Calculations on orthorhombic Al4 As3 Bi2 In1 in Imm2 with HSE06 hybrid DFT yield a calculated direct gap E$_g$,dir of 0.760 eV.
Calculations on orthorhombic Al1 In2 P3 in Cmc2$_1$ with r2SCAN meta-GGA yield a density ρ of 4.061 g/cm3, a mean nearest-neighbour distance of 2.429 Å, an a-axis lattice constant of 12.18 Å, a lattice parameter b of 7.036 Å, a c-axis lattice parameter of 6.670 Å and an avg. 1NN shell distance (P site) of 2.372 Å.
With r2SCAN meta-GGA, we obtain for hexagonal Cd1 Ti3 in P6$_3$/mmc (remark: doubtful) a basal-plane ρ$_e$-ph at 300 K of 127.2 μΩ cm, a phonon-limited resistivity along the c axis at 300 K of 111.2 μΩ cm, an EPC constant λ of 0.779 and an electron mean free path λ (300 K) of 1.161 nm.
Calculations on A15 Ti$_3$Pt (+3% shear strain between [001] and [110]) with PET-OMat-S (machine-learned potential) yield a strain energy E$_s$ of 2.424 meV atom⁻¹ and a shear stress of 1.656 GPa.
With GGA-PBEsol, we obtain for Fr4ZnAsP in R3m a Voigt–Reuss–Hill shear modulus of 6.51 GPa, a polycrystalline Young's modulus (Hill) of 16.89 GPa, a frequency of the highest optical mode at Γ in the computed cell of 384.1 cm⁻¹, a formation energy referenced to the R$\bar{3}$m phases of Fr$_4$ZnP$_2$ and Fr$_4$ZnAs$_2$ of 0.663 meV atom⁻¹, a Poisson's ratio (Voigt–Reuss–Hill average) of 0.297 and a v$_L$ (polycrystal) of 1.984 km s⁻¹.
Calculations on orthorhombic Pd1 Pt1 Rh1 Zr1 in Pmmm with r2SCAN+SOC yield a near-Fermi-level density of states (DOS, window half-width ≈ 0.2 eV) of 0.752 states/eV per atom and a mean magnitude of the group velocity on the Fermi surface of 3.343 10⁵ m/s.
With MACE-MPA-0 (machine-learned potential), we obtain for rhombohedral Cd1 S7 Zn6 in R3m a lowest Γ-point phonon frequency excluding acoustic modes (imaginary reported as negative) of 30.92 cm⁻¹.
Calculations on platinum (+2.25% biaxial strain in the (111) plane, other dimensions held) with GGA-PBEsol yield a mean magnitude of the group velocity on the Fermi surface of 4.068 10⁵ m/s, a direction-averaged ω$_p$ of 8.537 eV, an in-plane Drude plasma frequency of 8.405 eV, an intraband plasma energy for polarisation parallel to the c axis of 8.796 eV, an orientation-averaged ρλ product of 3.631 10⁻¹⁶ Ω m² and an ab-plane ρ × λ of 3.798 10⁻¹⁶ Ω m². Measurements on unstrained Pt (Fm-3m) find a plasma energy of 6.6 eV (300 K, infrared Drude fit) and a plasma energy of 5.1 eV.
With rev-vdW-DF2, we obtain for orthorhombic Pt5 V1 in Cmmm a net magnetization of 0.11 μ_B/atom.
With mBJ, we obtain for half-Heusler TiIrAs (at 8 GPa) a calculated direct gap E$_g$,dir of 1.694 eV.
Calculations on rhombohedral Ga4 Hg1 Sb4 Te1 in R3m with PET-OMat-S (machine-learned potential) yield an elastic stiffness constant C$_{44}$ of 21.30 GPa, a Poisson's ratio (Voigt–Reuss–Hill average) of 0.252, a v$_L$ (polycrystal) of 3.524 km s⁻¹, a polycrystalline transverse sound velocity of 2.028 km s⁻¹ and a Debye temperature derived from elastic moduli of 212.8 K.
With GGA-PBEsol, we obtain for orthorhombic Al4 As1 N1 P2 in Pmm2 (remark: doubtful) an orientationally averaged electronic relative permittivity ε$_r$,∞ of 9.219 and a direction-averaged n(0) of 3.036.